Simulation summary

With r2SCAN+rVV10, we obtain for the (001) surface plane of Ba2Cs3O6Ta (C2/m, monoclinic) (remark: about 1.5 eV more on a face of like energy) an ionisation potential from a semi-local functional of 1.78 eV and an E_vac − E_CBM (semilocal DFT) of -0.97 eV.

Calculations on the (010) surface plane of BiO3Sr (P21/c, monoclinic) (against: water) with DFT (r2SCAN) yield an ionisation potential from a semi-local functional of 4.87 eV and an E_vac − E_CBM (semilocal DFT) of 4.15 eV.

Calculations on the (001) surface of AuAlF8 (C2/m) with r2SCAN+rVV10 yield an ionisation potential from a semi-local functional of 10.11 eV and an E_vac − E_CBM (semilocal DFT) of 8.17 eV.

With r2SCAN+rVV10, we obtain for the (111) surface plane of BiO4Y (P4/nbm, tetragonal) (remark: a learned potential puts a cut that couldn't be used 0.09 J/m² lower) an ionisation potential from a semi-local functional of 7.48 eV and an E_vac − E_CBM (semilocal DFT) of 5.93 eV.